Computed values

Calculations on orthorhombic Ce$_{2}$YN$_{3}$ (Immm, orthorhombic) with r²SCAN yield a nitrogen 2p occupation number per atom of 4.0 and a normalized first moment of the occupied N 2p projected density of states about E$_{F}$ of -2.98 eV.
With r²SCAN, we obtain for NdB6 (Pm-3m) a density of states at the Fermi energy of 0.10 per eV per atom.
With r²SCAN, we obtain for tetragonal WIr (P4/mmm, tetragonal) a mean Bader effective charge Q$_{B}$ of W of 0.91 e and a mean Bader effective charge Q$_{B}$ of Ir of -0.91 e.
With r²SCAN, we obtain for hexagonal SrMgZn$_{2}$ (P6$_{3}$/mmc, hexagonal) a zinc 3d occupation number per atom of 10 and a normalized first moment of the occupied Zn 3d projected density of states about E$_{F}$ of -7.47 eV.
With r²SCAN, we obtain for orthorhombic LaNiGa$_{2}$ (Cmcm, orthorhombic) a shear modulus of 39.0 GPa, a tensile modulus of 102 GPa, a Poisson's ratio ν of 0.30, a crystal density of 7.26 g/cm3, an incompressibility K of 85.1 GPa and a universal anisotropy index A^U of 0.95.
Calculations on tetragonal La$_{2}$PtAuAl$_{6}$ (P4mm, tetragonal) with r²SCAN yield an elastic constant C$_{11}$ of 156 GPa, an elastic constant C$_{12}$ of 49.6 GPa, an elastic constant C$_{13}$ of 71.3 GPa, an elastic constant C$_{33}$ of 157 GPa, an elastic constant C$_{44}$ of 56.8 GPa and an elastic constant C$_{66}$ of 52.2 GPa.
With r2SCAN shifted to the HSE06 gap + SOC, we obtain for BiGaAl2S6 (C2/c) a calculated E$_{onset}$ − E$_{g}$ of 0.00 eV, a direct-transition absorption onset at α = 10 × 10⁴ cm⁻¹ of 2.93 eV, an α$_{dir}$(589 nm) of 0.00 per μm and a theoretical maximum power conversion efficiency of a 0.5 μm thick solar cell from direct absorption of 14.6 %.
Calculations on trigonal BiPdSbO$_{6}$ (P$\bar{3}$1c, trigonal) with r²SCAN yield a volume per atom of 13.2 Å^3/atom.
With r²SCAN, we obtain for orthorhombic Sr$_{3}$IrGe$_{3}$ (Cmcm, orthorhombic) a free-carrier plasma energy without interband screening of 2.58 eV, a minimum principal-axis bare plasma energy ħω_p,min of 1.20 eV, a position of the lowest plasmon resonance of 13.27 eV, a percentage of solar radiation absorbed by an opaque slab of 55 %, a visible light transmittance of a 10 nm film of 32 % and a width of the hyperbolic frequency range of 0.19 eV.
Calculations on triclinic C$_{28}$H$_{20}$Br$_{2}$HgN$_{8}$O$_{2}$ (P$\bar{1}$, triclinic) with HSE yield a calculated band gap E$_{g}$ of 2.50 eV.
Calculations on hexagonal Bi$_{2}$Cr$_{3}$O$_{8}$ (P6$_{3}$mc, hexagonal) with HSE yield a calculated smallest direct gap of 0.33 eV.
Calculations on tetragonal PtCuAuIn (I$\bar{4}$m2, tetragonal) with r²SCAN yield a density of states at the Fermi energy including spin-orbit interaction of 0.28 per eV per atom.
Calculations on NaLiZn2F8 (C2/m) with r²SCAN yield a valence-band separation E$_{v1}$ − E$_{v2}$ within the VBM spin channel of 0.00 eV.
Calculations on monoclinic Ca$_{2}$Ir$_{2}$AlSn$_{3}$ (Cm, monoclinic) with r²SCAN yield an interband part of Im ε(ω) at a photon energy of 0.5 eV of 39, an interband part of Im ε(ω) at a photon energy of 0.75 eV of 39, an interband part of Im ε(ω) at a photon energy of 1 eV of 22, an interband part of Im ε(ω) at a photon energy of 1.25 eV of 15, an interband part of Im ε(ω) at a photon energy of 1.5 eV of 16 and an interband part of Im ε(ω) at a photon energy of 2 eV of 13.
Calculations on triclinic C$_{12}$H$_{20}$N$_{2}$O$_{5}$ (P$\bar{1}$, triclinic) with r2SCAN+rVV10 shifted to the HSE06 gap yield an index of refraction at 47° to the a-axis for a wavelength of 589 nm of 1.64, a refractive index at 589 nm for light polarized at 14° to b of 1.73 and an index of refraction at 44° to the a-axis for a wavelength of 589 nm of 2.51.
With r²SCAN, we obtain for tetragonal AgTa$_{2}$O$_{6}$ (P4/mmm, tetragonal) a magnetic polarization J of 0.096 T and a spin polarization at the Fermi level of -97 %.